{"compound": "a-InGaZnO4 obtained at a quenching rate of 3 K ps⁻¹", "system": "O atom (bonded to 2 In and 1 Ga; 3.80 Å from the defect) at interstitial H (charge +1; as a hydroxyl; nearest metals Ga at 2.3 Å, Zn at 2.4 Å, Zn at 2.5 Å, Ga at 2.6 Å and Zn at 3.2 Å)", "method": "r²SCAN", "remark": "such values missed their lab check; a learned potential made the glass", "¹⁷O quadrupole coupling C_Q (eQV_zz/h) [MHz]": 4.14, "ηQ": 0.45}